Simulation summary

r2SCAN run on ε-iron monosilicide (P213), substitutional vanadium on the Fe site, 1 in 16 (remark: doubtful: the moment doesn't fit the electron count, so bands are partly filled on this k-mesh) finished: total magnetic moment per cell = 17.68 μ_B, maximum atom-resolved spin moment = 1.547 μ_B
r2SCAN+rVV10 run on Pb2SnSTe2 (P3m1), Cl substituting for Te (next to 6 Pb), 1 in 8 (remark: doubtful) finished: total magnetic moment per cell = 0.000 μ_B, maximum atom-resolved spin moment = 0.000 μ_B
PBEsol run on HfTiGe2O8 (Pmmm), N substituting for O (next to 2 Ge and 1 Ti), 1 in 32 finished: total magnetic moment per cell = 1 μ_B, maximum atom-resolved spin moment = 0.687 μ_B
r2SCAN+D4 run on ZnMg5O6 (P-3m1), neutral Mg-site vacancy (site 2 of 3), 48-atom cell (remark: doubtful: the moment doesn't fit the electron count, so bands are partly filled on this k-mesh) finished: total magnetic moment per cell = 1.85 μ_B, maximum atom-resolved spin moment = 0.280 μ_B